Simulation summary

## monoclinic Ti4CN3 (C2/m), +1.6% uniaxial strain along [100]
GFN1-xTB (tight binding) results
volume: 9.4 Å³ per atom

## MoTe2, ultrathin sheet, +4.5% uniaxial strain in its plane, at right angles to a shortest lattice vector, other dimensions held
DFT-LDA results
electron affinity: 4.19 eV